First-principles data

Sn<sub>6</sub>AgPt (R-3, rhombohedral) by r2SCAN => density of states within about 0.2 eV of the Fermi level 0.425 states/eV per atom
Co<sub>2</sub>FeTe<sub>4</sub> (C2/m, monoclinic) by r2SCAN (remark: doubtful: it includes the strain energy of another functional's geometry) => formation energy -0.03 eV per atom
ZnSnPb<sub>2</sub>Te<sub>4</sub> (R-3m, rhombohedral) by PBEsol => volume 30.0 Å³ per atom
Hg<sub>2</sub>Pd<sub>4</sub>Mg<sub>3</sub> (P-3m1, trigonal) by PBEsol => density of states within about 0.2 eV of the Fermi level 0.353 states/eV per atom
Zn2SeO (P-4m2) by HSE06 => volume 16.6 Å³ per atom
MoLaN<sub>3</sub> (Ama2, orthorhombic) by BEEF-vdW => computed band gap 0.99 eV
Fe<sub>6</sub>SiC<sub>2</sub>F<sub>6</sub> (P-31m, trigonal) by HSE06 => computed band gap 0.00 eV
Sn<sub>2</sub>MoZrS<sub>8</sub> (C2/m, monoclinic) by AM05 (remark: doubtful: it includes the strain energy of another functional's geometry) => formation energy -0.65 eV per atom
Cd<sub>2</sub>Ti<sub>5</sub> (C2/m, monoclinic) by LDA => density of states within about 0.2 eV of the Fermi level 1.389 states/eV per atom
ZnTiBr6 (Fm-3m) by vdW-DF => computed band gap 0.46 eV
AuV (R-3m, rhombohedral) by r2SCAN => transverse speed of sound in a polycrystal 1.839 km/s, elastic Debye temperature 248.6 K
Ti3Cr2 (I4/mmm) by HLE17 => computed band gap 0.00 eV